Calculated properties

When an antiparallel bilayer of MoGe2N4 sliding from AbBcBbA BaAcAaB to AbBcBbA CbBaBbC stacking (sites lettered from the bottom, anions in capitals) is calculated with optB86b-vdW (remark: not checked against measurements; this method probably binds layers somewhat too strongly), the interlayer binding energy (in AbBcBbA BaAcAaB stacking) is 28.06 meV/Å², the sliding barrier (out of AbBcBbA BaAcAaB stacking) is 41.38 meV per unit cell, the sliding barrier per area (out of AbBcBbA BaAcAaB stacking) is 5.284 meV/Å² and the sliding barrier (out of AbBcBbA CbBaBbC stacking) is 1.63 meV per unit cell.

We ran rev-vdW-DF2 on WS$_2$ 6-layer stack, stacking order AbA CaC AbA CaC AbA BcB (bottom to top) (site letters run upward through the stack, cations lowercase and anions uppercase) (remark: not checked against measurements; this method probably binds layers somewhat too strongly) and found that its interlayer binding energy (per interface) is 22.57 meV/Å².

When SnSSe over HfSe$_2$ (S, Sn and Se planes from the bottom up) under AbC AbC-to-AbC BcA sliding (sites labeled bottom to top, uppercase for anions and lowercase for cations, strained to the same lattice parameter) is calculated with r2SCAN+rVV10 (remark: not checked against measurements), the interlayer binding energy (in AbC AbC stacking) is 16.75 meV/Å², the sliding barrier (out of AbC AbC stacking) is 24.41 meV per unit cell, the sliding barrier per area (out of AbC AbC stacking) is 2.013 meV/Å², the sliding barrier (out of AbC BcA stacking) is 8.80 meV per unit cell and the peak interlayer shear stress (out of AbC AbC stacking) is 417 MPa.

We ran optB86b-vdW on a WSe$_2$ monolayer on a polar CuBiP$_2$Se$_6$ monolayer ((2×2) on (1×1), polar sheet strained to be commensurate, its out-of-plane polarisation away from the WSe$_2$ stacked on its non-Cu side) (remark: not checked against measurements; sensitive to the choice of valence shells) and found that its interlayer binding energy is 19.94 meV/Å² and its interlayer spacing between the facing atomic planes is 3.380 Å.

We ran LDA on a bilayer of ZrSSe (Se-Zr-S from the bottom) on GaSe sliding from AbbA BcA to AbbA CaB stacking (sites labeled bottom to top, uppercase for anions and lowercase for cations, strained to the same lattice parameter) (remark: not checked against measurements; the LDA lacks long-range dispersion) and found that its interlayer binding energy (in AbbA BcA stacking) is 11.78 meV/Å².

We ran rev-vdW-DF2 on the ML PtS$_2$/ML Ga$_2$Te$_3$ vdW heterostructure (Ga$_2$Te$_3$ in the polar α-In$_2$Se$_3$ phase) (cells: 2×2 on √3×√3, twist: 30°, polar layer: strained to match, dipole away from PtS$_2$, sixfold side at the interface) (remark: not checked against measurements; rough, as the gap is nearly or fully closed; sensitive to the choice of valence shells) and found that its interlayer binding energy is 15.70 meV/Å² and its interlayer spacing between the facing atomic planes is 3.310 Å.

We ran rev-vdW-DF2 on a bilayer of GaSe-type Ga2SeTe (Se-Ga-Ga-Te from the bottom) sliding from AbbA BccB to AbbA CaaC stacking (site letters run upward through the stack, cations lowercase and anions uppercase) (remark: not checked against measurements; sensitive to the choice of valence shells) and found that its interlayer binding energy (in AbbA BccB stacking) is 16.01 meV/Å², its sliding barrier (out of AbbA BccB stacking) is 20.72 meV per unit cell, its sliding barrier per area (out of AbbA BccB stacking) is 1.537 meV/Å², its sliding barrier (out of AbbA CaaC stacking) is 13.47 meV per unit cell and its peak interlayer shear stress (out of AbbA BccB stacking) is 327 MPa.

We ran LDA on a parallel bilayer of GaSe-type InS on SnSe2 sliding from AbC AbbA to AbC BccB stacking (sites lettered from the bottom, anions in capitals, strained to a common lattice) (remark: not checked against measurements; the LDA lacks long-range dispersion) and found that its interlayer binding energy (in AbC AbbA stacking) is 10.96 meV/Å².

When monolayer GaS on a polar monolayer of CuBiP2S6 (√3×√3 on 1×1 cells, rotated by 30°, the polar layer strained to fit, the polar layer's dipole away from GaS, which lies on its side without the Cu) is calculated with rev-vdW-DF2 (remark: not checked against measurements; this method probably binds layers somewhat too strongly), the interlayer binding energy is 16.13 meV/Å².

We ran rev-vdW-DF2 on a 4-layer stack of H-MoTe2 in AbA CaC AcA CbC stacking (site letters run upward through the stack, cations lowercase and anions uppercase) (remark: not checked against measurements; sensitive to the choice of valence shells) and found that its interlayer binding energy (per interface) is 23.19 meV/Å².

We ran rev-vdW-DF2 on a 4-layer stack of GaS in AbbA BccB AbbA BccB stacking (sites lettered from the bottom, anions in capitals) (remark: not checked against measurements; this method probably binds layers somewhat too strongly) and found that its interlayer binding energy (per interface) is 15.89 meV/Å².

When a bilayer of GaSe-type GaInS2 (S-In-Ga-S from the bottom) on ZrS2 sliding from AbC AccA to AbC BaaB stacking (sites labeled bottom to top, uppercase for anions and lowercase for cations, strained to the same lattice parameter) is calculated with r2SCAN+rVV10 (remark: not checked against measurements), the interlayer binding energy (in AbC AccA stacking) is 16.13 meV/Å², the sliding barrier (out of AbC AccA stacking) is 19.69 meV per unit cell, the sliding barrier per area (out of AbC AccA stacking) is 1.667 meV/Å² and the sliding barrier (out of AbC BaaB stacking) is 7.08 meV per unit cell.

We ran r2SCAN+rVV10 on a bilayer of PtSSe (Se-Pt-S from the bottom) on H-MoTe2 sliding from AbA BcA to AbA CaB stacking (sites labeled bottom to top, uppercase for anions and lowercase for cations, strained to the same lattice parameter) (remark: not checked against measurements) and found that its interlayer binding energy (in AbA BcA stacking) is 19.97 meV/Å², its sliding barrier (out of AbA BcA stacking) is 19.97 meV per unit cell, its sliding barrier per area (out of AbA BcA stacking) is 1.808 meV/Å², its sliding barrier (out of AbA CaB stacking) is 17.23 meV per unit cell and its peak interlayer shear stress (out of AbA BcA stacking) is 440 MPa.

We ran optB86b-vdW on MoSe$_2$ with 4 layers in the bottom-to-top sequence AbA, CaC, AcA, CbC (site letters run upward through the stack, cations lowercase and anions uppercase) (remark: not checked against measurements; sensitive to the choice of valence shells) and found that its interlayer binding energy (per interface) is 25.09 meV/Å².

We ran r2SCAN+rVV10 on monolayer GaSe-type AlS on a polar monolayer of α-In2Se3-type Ga2S3 (1×1 on 1×1 cells, the polar layer strained to fit, the polar layer's dipole towards GaSe-type AlS, which lies on its fourfold side) (remark: not checked against measurements) and found that its interlayer binding energy is 15.44 meV/Å², its interlayer spacing between the facing atomic planes is 3.230 Å, its electrostatic potential step (vacuum above minus below) is 1.630 V and its electron transfer from the polar layer to GaSe-type AlS is -0.34 ×10¹² cm⁻².

We ran rev-vdW-DF2 on a bilayer of SnSSe (Se-Sn-S from the bottom) on ZrS2 sliding from AbC AbC to AbC BcA stacking (sites lettered from the bottom, anions in capitals, strained to a common lattice) (remark: not checked against measurements; sensitive to the choice of valence shells) and found that its interlayer binding energy (in AbC AbC stacking) is 18.44 meV/Å², its sliding barrier (out of AbC AbC stacking) is 22.12 meV per unit cell, its sliding barrier per area (out of AbC AbC stacking) is 1.860 meV/Å², its sliding barrier (out of AbC BcA stacking) is 4.86 meV per unit cell and its peak interlayer shear stress (out of AbC AbC stacking) is 356 MPa.

We ran rev-vdW-DF2 on a 3-layer stack of α-In2Se3 (fourfold side down) in AbBcA CbBaC AbBcA stacking (sites lettered from the bottom, anions in capitals) (remark: not checked against measurements; rough, as the gap is nearly or fully closed; sensitive to the choice of valence shells) and found that its interlayer binding energy (per interface) is 17.67 meV/Å².

We ran optB86b-vdW on a MoS$_2$/WS$_2$/MoS$_2$ van der Waals heterostructure with the stacking sequence AbA/BcB/AbA (sites labeled bottom to top, uppercase for anions and lowercase for cations, strained to the same lattice parameter) (remark: not checked against measurements; this method probably binds layers somewhat too strongly) and found that its interlayer binding energy (per interface) is 24.97 meV/Å².